clean Mo(110), surface Mo atom (bonded to 10 Mo, and to C of the adsorbate; 0.1 Å above the adsorbate-free surface's top heavy atom) beside intact adsorbed COS, coverage 0.89 per nm²; r2SCAN ΔSCF on r2SCAN+rVV10 geometries (remark: its lab check passed, but had no case like this; partly dissociated, with a bond stretched by over 18%; at best metastable, as a reacted form is lower); Mo 3d5/2 BE (vs. EF, one-point calibration to experiment): 227.74 eV; molybdenum 3d5/2 core-electron binding energy shift (ΔCEBE) from the same level in the substrate: -0.15 eV; Mo 3d5/2 initial-state shift vs. the substrate line: -0.07 eV; final-state component of the Mo 3d5/2 CLS (referenced to the substrate line): -0.08 eV